DFT results

Within r²SCAN+rVV10, strontium-doped Hf0.5Zr0.5O2, monoclinic P21/c polymorph, 6.25% cation-site substitution, 3.12% of O sites vacant as compensation (clamped to the polar phase's (111) plane at 0% biaxial strain, in its own lowest orientation, one quasi-random Hf15Zr15Sr2O62 cell) (remark: not checked against measurements; the monoclinic phase is strongly distorted) is found to have a direction-averaged clamped-strain static permittivity of 22.5, a clamped static ε⊥, with the long axis at approx. 55° and the twofold axis at approx. 55° to the film normal and the normal within its acute angle of 20.8, an average high-frequency dielectric constant ε∞ of 4.60, a minimum principal static dielectric constant (clamped, constant strain) of 17.1, a middle eigenvalue of the static dielectric tensor at fixed strain of 22.1 and an ε_max^S (static, largest principal value) of 28.2.